DFT results

cubic yttrium oxide (Ia-3, no. 206), Sr<sub>Y</sub> defect, Wyckoff position 8a (0, 0, 0); r2SCAN with HSE06 band edges (remark: further charges may be stable); E(0/-1) - E<sub>VBM</sub>: 1.03 eV; E<sub>CBM</sub> - E(0/-1): 4.62 eV
CsAgO (I4/mmm, no. 139), Sr<sub>Ag</sub> defect; r2SCAN+rVV10 with HSE06 band edges; zero-phonon line energy E<sub>ZPL</sub> for capture of a hole by the defect with charge 0: 2.21 eV; relaxation energy E<sub>rel</sub> (hole capture, initial charge 0): 0.29 eV; average phonon energy ⟨ħω⟩ for hole trapping at a defect of charge 0: 27 meV; classical energy barrier for hole capture by multiphonon emission at charge 0: 3.14 eV; luminescence band maximum for radiative capture of a hole by the defect with charge 0: 1.92 eV; luminescence band width at 300 K for capture of a hole by the defect with charge 0: 0.30 eV
Ca2Sb2O7 (Imma), interstitial H; DD-RSH-CAM (remark: further charges may be stable); E(+1/0) - E<sub>VBM</sub>: 5.41 eV; E<sub>CBM</sub> - E(+1/0): 0.02 eV
Mg<sub>2</sub>GeS<sub>4</sub> (Pnma, no. 62), V<sub>Mg</sub> defect, Wyckoff position 4c at (0.23, 0.25, 0.5); r2SCAN with HSE06 band edges (remark: further charges may be stable); E(+2/0) - E<sub>VBM</sub>: 0.71 eV; E<sub>CBM</sub> - E(+2/0): 2.78 eV; E(0/-1) - E<sub>VBM</sub>: 1.27 eV; E<sub>CBM</sub> - E(0/-1): 2.22 eV; E(-1/-2) - E<sub>VBM</sub>: 1.34 eV; E<sub>CBM</sub> - E(-1/-2): 2.15 eV